Calculated properties

compound  symmetry  system  functional  remark  result
a single Au adatom at a B step (with a triangular microfacet) of Ir(111)  -  -  r2SCAN+rVV10  this method missed its lab check on metal adatoms; the program warned about an electronic state  adsorption energy at the step foot, relative to the free atom (negative = bound) -4.118 eV
MgO  -  Mg monovacancy neighboring a Ti substitutional on Mg (V_Mg–Ti_Mg), lowest-energy configuration for each charge state  r²SCAN  the supercell may bias an open shell's anisotropy; not checked against measurements  P_min (q = -2, E_F at VBM), lowest principal value of the elastic dipole tensor P_ij (P > 0 for expansion) 6.5 eV; second-largest principal value of the elastic dipole tensor P_ij at q = -2 with the Fermi level at the valence band edge (positive sign for expansion) 7.5 eV; largest principal elastic dipole component, q = -2, Fermi level referenced to and set at the VBM (positive sign for lattice dilation) 9.7 eV
decomposition of surface-bound RhO(CH₂CHCHCH₂) to surface-bound Rh(CH₂CHCHCH₂) and oxygen adatom on Rh(100)  -  -  optB88-vdW//rev-vdW-DF2  the same calculation in rev-vdW-DF2 missed its lab check  barrier height from the adsorbed reactant to the transition state 0.18 eV
a 6-atom Fe cluster on monolayer h-BN  -  unreacted with the surface  rev-vdW-DF2  the same calculation in r2SCAN+rVV10 missed its lab check  heaped or upright form energy, taken relative to the flat-lying form -1.87 eV
(2×1) reconstruction of clean Si(001)  -  band of the Ge-Si stretch of SiH3 bonded to Ge (one mode per cell) at the reacting site after the step SiH4(g) → SiH3* + H* (at neighbouring atoms of two dimers in one row (bare Ge and bare Ge)), A_cell = 2.4 nm²  r2SCAN+rVV10  the product may have lower forms  mean bond distance of the stretching bonds 2.372 angstrom; Cartesian interatomic force constant along the bond 8.5 eV/Å²
m-HfO₂  -  Sn substitutional on Hf neighboring an In substitutional on Hf (Sn_Hf–In_Hf), charge state -1  r²SCAN  -  Bader atomic charge at a single O site (distance to defect centre: 3.5 Å) -1.29 e; Bader atomic charge at a single O site (distance to defect centre: 3.6 Å) -1.28 e; 2-atom average of the Hf net atomic charge (Bader) at 4.0 Å from the defect center 2.64 e; Bader atomic charge at a single Hf site (distance to defect centre: 4.7 Å) 2.64 e; Bader atomic charge at a single Hf site (distance to defect centre: 5.1 Å) 2.63 e
c-In₂O₃  -  Mo substitutional on In neighboring a Ga substitutional on In (Mo_In–Ga_In), charge +1, spin 1, on the In site with 6 O at a mean 2.18 Å and the In site with 6 O at a mean 2.19 Å, about C1 symmetry, nucleus: In with 6 O at 2.12 to 2.25 Å, 3.32 Å from the atom with the most spin  HSE06  the isotropic part lacks core polarization  smallest-magnitude principal component of the indium-115 hyperfine interaction 110 MHz; ¹¹⁵In A-tensor principal component (middle in magnitude) 110 MHz; largest-magnitude principal value of the ¹¹⁵In hyperfine tensor 115 MHz
Ge atom on the Ga site of a Ga dangling bond backed by three N, near the interface of SiO₂ on the polar faces of Al₀.₂₅Ga₀.₇₅N  -  interface 1: metal-face Al₀.₂₅Ga₀.₇₅N(0001)/SiO₂, 0.6 Å into Al₀.₂₅Ga₀.₇₅N  r²SCAN  one site in one model; includes a wider rearrangement of the stack; the same calculation in HSE06 missed its lab check  +2/+1 CTL relative to the Al₀.₂₅Ga₀.₇₅N VBM 0.68 eV; +1/0 CTL relative to the Al₀.₂₅Ga₀.₇₅N VBM 1.22 eV
standard-density a-SiO₂ network prepared by the bond-switch technique  -  reaction Si-O + HBr → Si-Br + H-O of one molecule with one Si-O bond, for one representative 1.6 Å Si–O bond, attacked Si coordinated by 4 O, leaving O by 2 Si, Si–O–Si angle 147°  r2SCAN+rVV10  this method missed its lab check on reaction energies; the glass is a bond-switching model; the attacked bond doesn't fully break  Δ_rG at 25 °C and gas partial pressures of 1 bar each 2.11 eV; Δ_rG at 400 °C and gas partial pressures of 1 bar each 2.70 eV; Δ_rG at 900 °C and gas partial pressures of 1 bar each 3.47 eV
reaction MoH2Cp2* → MoH2(Cp)* + (Cp)* on Mo(110) precovered with 10.3 CO per nm²  -  lateral cell area: 1.75 nm²  rev-vdW-DF2  this method missed its lab check on clean surfaces' barriers; an adsorbate's ring lies on the surface, and has nearly left its metal; an adsorbed state may be short-lived; the saddle has no imaginary mode on a rigid slab  barrier height from the adsorbed reactant to the transition state 0.57 eV
the gas-phase abstraction Cu(Me-amd) + NH2 → Cu(CH3NC(CH3)NCH2) + NH3  -  Me-amd: N,N'-dimethylacetamidinate  PBE0-D3(BJ)//ωB97X-D3(BJ)  the same calculation in ωB97M-V missed its lab check on activation energies; the saddle lies below the separated products  enthalpy of activation at 298 K (doublet pathway, from separated reactants) -142.3 kJ mol⁻¹
4H-SiC  No. 186  antisite C on the Si sublattice neighboring a B substitutional on Si (C_Si–B_Si), 4H polytype, charge 0, spin 1/2, on the quasi-cubic site of Si and the quasi-cubic site of Si, about C1 symmetry, nucleus: B with 3 C at 1.64 Å, part of the defect, 2.64 Å from the atom with the most spin  DD-PBE0 on HSE06 geometries  -  isotropic hyperfine parameter a for ¹¹B 3.21 MHz; axial part b of the boron-11 hyperfine tensor (where A∥ = a + 2b) 1.42 MHz; C_Q(¹¹B) 3.99 MHz; net unpaired spin inside the atomic Voronoi polyhedron 0.023 electrons
Ta/Au(111) (single adatom, 1.5% biaxial tensile strain)  -  -  PBEsol  not checked against measurements; the adatom is metastable, as it's lower once it enters or rearranges the surface  surface migration energy by the hopping mechanism, easiest direction 0.165 eV; E_a (exchange mechanism, adatom with surface atom) 0.227 eV
inward diffusion of H at the N-terminated ε-TaN(101̄1) surface  -  1.2 × 10¹⁴ H atoms/cm², from the preferred adsorption site to the preferred site up to 2.15 Å below the surface, tunneling not included  RPBE + harmonic transition-state theory on rescaled rev-vdW-DF2 geometries and vibrations  not checked against measurements  base-10 logarithm of the rate constant in s⁻¹ at 200 °C -2.0; base-10 logarithm of the rate constant in s⁻¹ at 300 °C 0.7; base-10 logarithm of the rate constant in s⁻¹ at 400 °C 2.5
amorphous gallium zinc oxide with an atomic Ga:Zn ratio of 1:5  -  O atom (neighbours Ga at 1.90 Å (which has 4 O), Ga at 2.02 Å (5 O), Zn at 2.06 Å (4 O), Zn at 2.12 Å (4 O); 3.36 Å from the defect) at an O vacancy (charge +2; the missing O was bonded to 1 Ga and 2 Zn; nearest metals Zn at 1.8 Å, Zn at 1.8 Å, Ga at 2.9 Å, Zn at 3.1 Å and Zn at 3.5 Å), spectral broadening 1 eV, measured ZnO peak used as the energy calibration standard  r2SCAN with a full core hole  not checked against measurements; a learned potential made the glass  O K-edge XANES peak height (absolute cross section, peak 1 of 3) 1.10 Mb; O K-edge XAS peak cross-section (peak 2 of 3) 0.83 Mb; O K-edge absorption cross section at the 3rd of 3 peaks 0.82 Mb
reaction of WOCl₄ with Si₂Cl₆ to form WO(SiCl₃)Cl₃ and SiCl₄ in the gas phase  -  -  r2SCAN-D4//ωB97X-D3(BJ)  not checked against measurements  Δ‡H at 298 K (singlet PES, referenced to separated reactants) 198.2 kJ mol⁻¹
Si(001)–Si₃N₄ interface  -  Si atom (bonded to 3 Si at 2.33 to 2.38 Å; 2.3 Å from the defect's centre; 2.6 Å into the Si from the interface) at interstitial H (charge -1; 1.0 Å into the Si from the interface) in a stack  PBEsol ΔSCF on HSE06 geometries  atoms' shifts narrowly missed their lab check; one small model of the interface; the frozen core made Si's shifts 12% too large in test molecules  Si 2p core-level shift relative to the mean binding energy inside defect-free Si -1.04 eV; initial-state contribution to the Si 2p core-level shift relative to the mean line position inside the defect-free Si -0.92 eV; final-state contribution to the Si 2p core-level shift relative to the mean line inside defect-free Si -0.12 eV
protolytic elimination of HI from TaI₅ + HBr to form TaBrI₄ in the gas phase  -  -  ωB97X-D3(BJ)  -  reaction entropy change ΔS at 298 K and a pressure of 1 bar 7.6 J/(mol K); vibrational zero-point term in Δ_rH -1.3 kJ mol⁻¹
Ge–N bond cleavage in GeF₃-NHGe(OH)₃ (a cluster model of an oxidized germanium nitride surface) by HF₂⁻ in aqueous solution  -  3 additional explicit water molecules, 1 M etchant, associative mechanism  ωB97M-V/SMD//B3LYP-D4  this method missed its lab check  ΔE(IM3, adduct) relative to separated reactants -114.3 kJ mol⁻¹; electronic energy of the fourth transition state relative to the separated reactants (Ge-F forms and H transfer) -109.9 kJ/mol; E_rel of intermediate 4 (adduct, electronic energy, zero at isolated reactants) -178.5 kJ mol⁻¹; electronic energy of the fifth transition state relative to the separated reactants (2 H transfers) -150.4 kJ/mol; fifth-intermediate (adduct) electronic energy referenced to the reactants at infinite separation -173.9 kJ mol⁻¹; electronic energy of the sixth transition state relative to the separated reactants (Ge-N breaks and H transfer) -120.7 kJ/mol
amorphous indium zinc oxide with an atomic In:Zn ratio of 2:1  -  O atom (bonded to 4 In; 2.72 Å from the defect) at interstitial H (charge +1; as a hydroxyl; nearest metals In at 2.6 Å, In at 2.6 Å, In at 2.9 Å, In at 3.4 Å and In at 3.5 Å)  HSE06 on r2SCAN geometries  such values missed their lab check; a learned potential made the glass  ¹⁷O C_Q 3.38 MHz
CH₃CH₂I(ads) → CH₂CH₂I(ads) + H(ads) on Ru(0001) at a F precoverage of 11.8 nm⁻²  -  lateral cell area: 1.02 nm²  optB88-vdW//rev-vdW-DF2  the same calculation in rev-vdW-DF2 missed its lab check on clean surfaces' barriers; the barrier may be far too high, as the path may not begin at the reactant's lowest pose  barrier height from the adsorbed reactant to the transition state 1.94 eV; reverse E_a relative to isolated adsorbed products 0.12 eV; E_TS − E(gas-phase reactant) 0.49 eV
hydroxylated monoclinic ZrO₂(1̄11) surface (4.5 bridging OH/nm²)  -  I atom (bonded to Zr of the surface; accepting 2 H bonds from O) of reacted HI (split into I (on Zr) and H (on O)), surface concentration Γ = 0.75 nm⁻²  r2SCAN ΔSCF on r2SCAN+rVV10 geometries  not checked against measurements; other products may be lower  I 3d5/2 binding energy shift relative to I bonded to H in gas-phase HI -3.86 eV; I 3d5/2 BE shift, initial-state part (reference: I bonded to H in gas-phase HI) -1.69 eV; final-state contribution to the I 3d5/2 core-level shift relative to I bonded to H in gas-phase HI -2.17 eV
hydroxylated α-Al2O3(0001), with 15.3 bridging OH per nm²  -  reaction O-H* + AlHMe2 → O-AlMe2* + H2 (first ligand exchange), 1.37 nm² cell  rev-vdW-DF2//r2SCAN+rVV10  r2SCAN+rVV10 missed its lab check on barriers; a higher saddle may lie on the way; other bonds change too  E_a (from the adsorbed state) 0.39 eV; relative energy of the TS (separated reactants = 0) -1.32 eV; back-reaction barrier from the surface-bound products 0.70 eV
amorphous HfOF₂ (a-HfOF₂)  -  reaction Hf(acac)2* + F* + Sn(acac)2(g) → Hf(acac)3* + SnF(acac)(g) at a top Hf atom (originally bonded to 6 F), A = 1.39 nm² per surface cell  HSE06-D3(BJ)//r2SCAN+rVV10  not checked against measurements; a state may be metastable; crowded by its periodic images; one site of one small amorphous model  reaction energy of ligand uptake -0.39 eV